Calculated properties

Compound & Space group & Functional & Result \\
\hline
TaPt₂Ag & I4/mmm & LDA (VWN) & near-Fermi-level density of states (DOS, window half-width ≈ 0.2 eV) 0.538 states/eV per atom; average Fermi velocity 2.875 10⁵ m/s \\
Mo2RhNi & Pmmm & DFT (PBEsol) & ν (Hill average) 0.300; longitudinal wave speed cL in a polycrystal 6.444 km/s; transverse elastic wave velocity in the polycrystal 3.444 km/s; Debye temperature from elastic constants 480.4 K \\